Within HSE06, LuSeF (Pmmn) is found to have a calculated bandgap of 2.84 eV. SbOBr (Cmcm) was studied in HSE06, where its calculated bandgap equals 1.45 eV. Within G0W0 with spin-orbit coupling, BiPO4 (C2/c) is found to have a calculated bandgap of 4.76 eV. Measurements on BiPO4 (phase not stated) find a band gap of 3.7 eV. LiY3SiS7 (P63) was studied in HSE06, where its calculated bandgap equals 3.16 eV. Tl2BaSrF6 (P4mm) was studied in HSE06, where its calculated bandgap equals 5.04 eV. Within HSE06, Cu2CoAlO4 (P-3m1) is found to have a calculated bandgap of 2.71 eV. Within PBEsol, ilmenite-type NaMgCl3 is found to have a calculated bandgap of 5.25 eV. ZnCl2 (R-3m) was studied in HSE06, where its calculated bandgap equals 5.85 eV.